Computed values

We ran DFT-r2SCAN on an O atom (bonded to 3 Ga; 3.02 Å from the defect) at an O vacancy (charge +2; the missing O was bonded to 4 Ga; nearest metals Ga at 2.0 Å, Ga at 2.1 Å, Ga at 2.3 Å, Ga at 2.4 Å and Ga at 3.6 Å) in a-GaZnO (Ga:Zn = 5:1) (remark: such values missed their lab check; a learned potential made the glass) and found that its quadrupole coupling C_Q of ¹⁷O is 5.69 MHz and its field-gradient asymmetry η is 0.13.

When an O atom (bonded to 1 In, 1 Ga and 1 Zn; 2.13 Å from the defect) at interstitial H (charge +1; as a hydroxyl; nearest metals Zn at 2.4 Å, In at 2.7 Å, In at 2.7 Å, Zn at 2.9 Å and Zn at 3.0 Å) in a-InGaZnO (In:Ga:Zn = 2:1:3) is calculated with DFT-r2SCAN (remark: such values missed their lab check; a learned potential made the glass), the quadrupole coupling C_Q of ¹⁷O is 4.12 MHz and the field-gradient asymmetry η is 0.52.

We ran HSE06 on r2SCAN geometries on an O atom (bonded to 1 In, 1 Ga and 1 Zn; to 1 In, 1 Ga and 2 Zn without the defect; 3.33 Å from the defect) at interstitial H (charge -1; as H on metal; nearest metals Zn at 1.6 Å, Ga at 1.8 Å, Zn at 2.9 Å, Ga at 3.0 Å and Ga at 3.3 Å) in a-InGaZnO (In:Ga:Zn = 1:1:2) (remark: such values missed their lab check; a learned potential made the glass; usually not the lowest form at this charge; includes a lasting rearrangement of the glass) and found that its quadrupole coupling C_Q of ¹⁷O is 4.73 MHz.

We ran HSE06 on r2SCAN geometries on an O atom (bonded to 4 In; 3.00 Å from the defect) at interstitial H (charge -1; as H on metal; nearest metals In at 1.9 Å, In at 2.8 Å, In at 2.8 Å, In at 3.1 Å and In at 3.5 Å) in amorphous form of In₂O₃ (remark: such values missed their lab check; a learned potential made the glass; usually not the lowest form at this charge) and found that its quadrupole coupling C_Q of ¹⁷O is -3.55 MHz.

We ran LAK on r2SCAN geometries on an O atom (of a hydroxyl; neighbours In at 2.14 Å (which has 5 O), In at 2.17 Å (6 O); H at 0.966 Å; 0.97 Å from the defect) at interstitial H (charge +1; as a hydroxyl; nearest metals In at 2.8 Å, Zn at 2.8 Å, In at 2.9 Å, Ga at 3.4 Å and In at 3.7 Å) in a-InGaZnO (In:Ga:Zn = 10:1:1) (remark: such values missed their lab check; a learned potential made the glass; includes a lasting rearrangement of the glass; the sign means little, as η is near 1) and found that its quadrupole coupling C_Q of ¹⁷O is -7.04 MHz and its field-gradient asymmetry η is 0.83.

We ran DFT-r2SCAN on an O atom (bonded to 1 Ga and 2 Zn at 1.82 to 2.03 Å) in amorphous In-Ga-Zn oxide (In:Ga:Zn = 1:4:1) (defect-free, quenched sample 5) (remark: such values missed their lab check; a learned potential made the glass) and found that its quadrupole coupling C_Q of ¹⁷O is 4.66 MHz and its field-gradient asymmetry η is 0.47.

We ran DFT-r2SCAN on an O atom (bonded to 1 Ga and 3 Zn at 1.87 to 2.14 Å) in amorphous Ga-Zn oxide (Ga:Zn = 1:2) (defect-free, quenched sample 5) (remark: such values missed their lab check; a learned potential made the glass) and found that its quadrupole coupling C_Q of ¹⁷O is 2.35 MHz and its field-gradient asymmetry η is 0.41.

We ran DFT-r2SCAN on an O atom (bonded to 4 In at 2.13 to 2.24 Å) in a-InGaO (In:Ga = 2:1) (pristine structure from quench run 7) (remark: such values missed their lab check; a learned potential made the glass) and found that its quadrupole coupling C_Q of ¹⁷O is -1.06 MHz and its field-gradient asymmetry η is 0.70.

We ran DFT-r2SCAN on an O atom (bonded to 2 Ga and 1 Zn; 3.33 Å from the defect) at interstitial H (charge +1; as a hydroxyl; nearest metals Zn at 2.3 Å, Ga at 2.6 Å, In at 2.6 Å, In at 2.7 Å and Ga at 2.9 Å) in a-InGaZnO (In:Ga:Zn = 2:3:1) (remark: such values missed their lab check; a learned potential made the glass) and found that its quadrupole coupling C_Q of ¹⁷O is 4.74 MHz and its field-gradient asymmetry η is 0.53.

When an O atom (bonded to 1 Ga and 2 Zn; 1.83 Å from the defect) at interstitial H (charge +1; as a hydroxyl; nearest metals Ga at 2.4 Å, Zn at 2.5 Å, Ga at 2.6 Å, Zn at 3.1 Å and Zn at 3.1 Å) in a-GaZnO (Ga:Zn = 1:1) is calculated with LAK on r2SCAN geometries (remark: such values missed their lab check; a learned potential made the glass; includes a lasting rearrangement of the glass; the sign means little, as η is near 1), the quadrupole coupling C_Q of ¹⁷O is -3.61 MHz.

When an O atom (bonded to 4 In; 3.75 Å from the defect) at an O vacancy with one H 3.4 Å away (charge -1; as H on metal; the missing O was bonded to 3 In and 1 Zn; the metals nearest to the vacant site are In at 1.7 Å, In at 2.0 Å, In at 2.4 Å, In at 2.5 Å and Zn at 3.7 Å) in a-InZnO (In:Zn = 5:1) is calculated with HSE06 on r2SCAN geometries (remark: such values missed their lab check; a learned potential made the glass; the structure isn't a minimum in HSE06; it may ionize in a larger cell; metals trap two of the electrons, and in HSE06 such forms are almost never as stable as charge +1), the quadrupole coupling C_Q of ¹⁷O is 2.38 MHz.

When an O atom (bonded to 1 Ga and 3 Zn; 2.65 Å from the defect) at an O vacancy (charge +2; the missing O was bonded to 1 In, 2 Ga and 1 Zn; nearest metals Zn at 2.2 Å, Ga at 2.3 Å, Ga at 2.4 Å, In at 2.5 Å and Zn at 3.4 Å) in a-InGaZnO (In:Ga:Zn = 3:1:2) is calculated with DFT-r2SCAN (remark: such values missed their lab check; a learned potential made the glass), the quadrupole coupling C_Q of ¹⁷O is -3.73 MHz and the field-gradient asymmetry η is 0.39.

When an O atom (bonded to 2 In and 2 Ga; 2.40 Å from the defect) at an O vacancy (charge 0; the missing O was bonded to 1 In, 2 Ga and 1 Zn; nearest metals Ga at 1.8 Å, In at 1.8 Å, Zn at 2.5 Å, Ga at 2.5 Å and Ga at 3.5 Å) in amorphous In-Ga-Zn oxide (In:Ga:Zn = 3:2:1) is calculated with DFT-r2SCAN (remark: such values missed their lab check; a learned potential made the glass), the quadrupole coupling C_Q of ¹⁷O is -3.45 MHz and the field-gradient asymmetry η is 0.31.

We ran HSE06 on r2SCAN geometries on an O atom (of a hydroxyl; neighbours Ga at 1.92 Å (which has 3 O), Zn at 2.09 Å (4 O), Zn at 2.11 Å (4 O); H at 0.984 Å; 0.98 Å from the defect) at an O vacancy holding two H (charge +2; as one H on metal and a hydroxyl; the missing O was bonded to 1 Ga and 3 Zn; nearest metals Ga at 1.6 Å, Zn at 2.1 Å, Zn at 2.1 Å, Zn at 2.6 Å and In at 3.4 Å) in amorphous In-Ga-Zn oxide (In:Ga:Zn = 1:3:6) (remark: such values missed their lab check; a learned potential made the glass) and found that its quadrupole coupling C_Q of ¹⁷O is -5.15 MHz and its field-gradient asymmetry η is 0.52.

When an O atom (bonded to 3 Ga at 1.82 to 1.97 Å) in a-GaZnO (Ga:Zn = 2:1) (pristine structure from quench run 8) is calculated with DFT-r2SCAN (remark: such values missed their lab check; a learned potential made the glass), the quadrupole coupling C_Q of ¹⁷O is 6.07 MHz and the field-gradient asymmetry η is 0.30.

We ran HSE06 on r2SCAN geometries on an O atom (bonded to 3 In and 1 Zn at 1.98 to 2.48 Å) in a-InZnO (In:Zn = 1:1) (pristine structure from quench run 7) (remark: such values missed their lab check; a learned potential made the glass) and found that its quadrupole coupling C_Q of ¹⁷O is -1.61 MHz.

We ran HSE06 on r2SCAN geometries on an O atom (bonded to 2 In and 2 Zn; to 1 In and 2 Zn without the defect; 3.27 Å from the defect) at an O vacancy (charge 0; the missing O was bonded to 2 In and 2 Zn; nearest metals Zn at 1.5 Å, In at 1.9 Å, In at 2.3 Å, Zn at 2.3 Å and Zn at 3.5 Å) in a-InGaZnO (In:Ga:Zn = 3:1:1) (remark: such values missed their lab check; a learned potential made the glass; it may ionize in a larger cell) and found that its quadrupole coupling C_Q of ¹⁷O is 3.81 MHz.

We ran DFT-r2SCAN on an O atom (bonded to 1 In and 3 Zn at 1.91 to 2.18 Å) in a-InZnO (In:Zn = 1:5) (pristine structure from quench run 4) (remark: such values missed their lab check; a learned potential made the glass) and found that its quadrupole coupling C_Q of ¹⁷O is 2.06 MHz and its field-gradient asymmetry η is 0.65.

When an O atom (bonded to 2 In and 2 Zn; 3.65 Å from the defect) at an O vacancy holding one H (charge +1; as H on metal; the missing O was bonded to 4 Zn; nearest metals Zn at 1.9 Å, Zn at 1.9 Å, Zn at 2.4 Å, Zn at 3.1 Å and Zn at 3.2 Å) in amorphous In-Zn oxide (In:Zn = 1:2) is calculated with DFT-r2SCAN (remark: such values missed their lab check; a learned potential made the glass; the sign means little, as η is near 1), the quadrupole coupling C_Q of ¹⁷O is 2.09 MHz and the field-gradient asymmetry η is 0.96.

When an O atom (neighbours Ga at 1.87 Å (which has 4 O), Ga at 1.98 Å (4 O), Ga at 1.99 Å (4 O), In at 2.28 Å (6 O); H at 2.28 Å; 2.28 Å from the defect) at an O vacancy holding two H (charge 0; as two H on metals; the missing O was bonded to 3 Ga; nearest metals Ga at 2.0 Å, Ga at 2.1 Å, Ga at 2.5 Å, Ga at 3.4 Å and In at 3.5 Å) in a-InGaO (In:Ga = 1:5) is calculated with HSE06 on r2SCAN geometries (remark: such values missed their lab check; a learned potential made the glass), the quadrupole coupling C_Q of ¹⁷O is -1.81 MHz and the field-gradient asymmetry η is 0.87.

When an O atom (bonded to 3 Ga; 2.68 Å from the defect) at interstitial H (charge -1; as H on metal; nearest metals Ga at 1.6 Å, Ga at 2.0 Å, Ga at 2.7 Å, Ga at 2.9 Å and Ga at 2.9 Å) in amorphous Ga2O3 is calculated with DFT-r2SCAN (remark: such values missed their lab check; a learned potential made the glass; usually not the lowest form at this charge), the quadrupole coupling C_Q of ¹⁷O is 5.39 MHz and the field-gradient asymmetry η is 0.26.

When an O atom (bonded to 3 In and 1 Ga; 3.61 Å from the defect) at an O vacancy with one H 2.3 Å away (charge -1; as H on metal; the missing O was bonded to 3 In and 1 Ga; the metals nearest to the vacant site are In at 1.9 Å, In at 1.9 Å, Ga at 2.1 Å, In at 2.6 Å and Ga at 3.6 Å) in amorphous form of InGaZnO₄ is calculated with HSE06 on r2SCAN geometries (remark: such values missed their lab check; a learned potential made the glass; it may ionize in a larger cell; metals trap two of the electrons, and in HSE06 such forms are almost never as stable as charge +1), the quadrupole coupling C_Q of ¹⁷O is -2.62 MHz.

When an O atom (bonded to 1 In and 2 Ga at 1.84 to 2.11 Å) in a-InGaO (In:Ga = 1:1) (pristine structure from quench run 7) is calculated with HSE06 on r2SCAN geometries (remark: such values missed their lab check; a learned potential made the glass), the quadrupole coupling C_Q of ¹⁷O is 6.20 MHz.

We ran HSE06 on r2SCAN geometries on an O atom (bonded to 2 In and 1 Ga; to 3 In without the defect; 2.90 Å from the defect) at an O vacancy (charge +2; the missing O was bonded to 2 In and 2 Zn; nearest metals Zn at 2.2 Å, In at 2.2 Å, Zn at 2.6 Å, In at 2.6 Å and Ga at 3.3 Å) in amorphous In-Ga-Zn oxide (In:Ga:Zn = 5:1:6) (remark: such values missed their lab check; a learned potential made the glass) and found that its quadrupole coupling C_Q of ¹⁷O is 5.89 MHz.